{"formula": "Li2CeP2", "sg": "P-3m1, #164", "case": "(0001)-oriented surface", "xc": "r²SCAN+rVV10", "specific surface energy [J m-2]": 0.49}
{"formula": "Lu5Zr2TiN8", "sg": "C2/m, #12", "case": "(100)-oriented surface", "xc": "GGA-PBEsol", "specific surface energy [J m-2]": 1.41}